{"compound": "Nb", "space_group": "Im-3m", "system": "pure shear stress on the (112) plane in the [-1-11] direction", "method": "RPBE", "remark": "not checked against measurements", "engineering shear strain γ_m corresponding to the stress maximum [%]": 21}
{"compound": "amorphous Ga-Zn oxide (Ga:Zn = 1:5)", "system": "O atom (neighbours Ga at 1.85 Å (which has 4 O), Zn at 1.91 Å (4 O), Zn at 1.93 Å (4 O)), defect-free, quenched sample 2", "method": "r²SCAN ΔSCF", "remark": "not checked against measurements; a learned potential made the glass", "O 1s core-level binding energy shift relative to the O average in the defect-free film [eV]": -0.11}
{"compound": "the gas-phase oxidative addition CoCp(CO) + NH3 → CoH(NH2)Cp(CO)", "method": "PBE0-D3(BJ)//ωB97X-D3(BJ)", "remark": "the same calculation in ωB97M-V missed its lab check on activation energies", "activation enthalpy ΔH‡ at 298 K for the triplet pathway from isolated reactants [kJ/mol]": 130.9}
{"compound": "underdense amorphous InGaZnO4 of density 5.24 g/cm³", "system": "O atom (bonded to 1 In and 2 Ga at 1.83 to 2.13 Å), non-defective cell, melt-quench realization 2", "method": "r²SCAN", "remark": "such values missed their lab check; a learned potential made the glass", "C_Q (e²qQ/h) of ¹⁷O [MHz]": 3.73, "electric-field-gradient (EFG) asymmetry η": 0.16}
{"compound": "Sn(NMe2)4 adsorbed on bare Mo(110)", "system": "coverage 0.89 per nm², reacted: split into SnC4H12N2 (on Mo) and 2 × C2H6N (on Mo), 2 Sn-N bonds opened", "method": "rev-vdW-DF2", "remark": "the same calculation in r2SCAN+rVV10 missed its lab check; other products may be lower", "adsorption energy of the reacted state relative to the gas-phase molecule (negative if exothermic) [eV]": -6.04}
{"compound": "an O vacancy near the interface of amorphous HfO2 on amorphous InGaZn4O7", "system": "1.0 Å into the amorphous HfO2 from interface 1, total charge 0, reaction: the O vacancy + H2 → 2 H on its cations", "method": "r²SCAN+rVV10 + transition-state theory with a kT/h prefactor", "remark": "one path at one site in one model; not checked against measurements", "log10 of the backward rate constant in s⁻¹, including ZPE correction, at 125 °C": -6.4, "log10 of the backward rate constant in s⁻¹, including ZPE correction, at 400 °C": 1.7}
{"compound": "a-In–Ga–Zn–O with cation ratio In:Ga:Zn = 4:2:3", "system": "O atom (neighbours Zn at 1.99 Å (which has 4 O), In at 2.20 Å (5 O), In at 2.21 Å (6 O), In at 2.28 Å (6 O)), sample 4, generated by quenching, no defect introduced, smeared by 1 eV, energy axis anchored to the peak position measured for ZnO", "method": "r²SCAN with half a core hole", "remark": "not checked against measurements; a learned potential made the glass", "O K-edge absorption intensity at the top of peak 1 of 3 (as a cross section) [Mb]": 0.92, "O K-edge XAS peak cross-section (peak 2 of 3) [Mb]": 0.78, "O K-edge absorption cross section at the 3rd of 3 peaks [Mb]": 1.25}
{"compound": "Pca2_1 HfO2:(Al,Ti) with 12.5% Al and 6.25% Ti on the cation sublattice and 3.12% charge-compensating V_O on the O sublattice", "system": "unstressed, a single quasi-random Hf26Al4Ti2O62 supercell, uniform P reversal in which polar and spacer layers trade places", "method": "PBEsol", "remark": "not checked against measurements; the polar phase is strongly distorted", "reaction energy of polarization switching, E_final − E_initial, without dopant rearrangement [meV per formula unit]": 8.8, "P_sp (half the switching charge along c) [μC cm⁻²]": 42.6}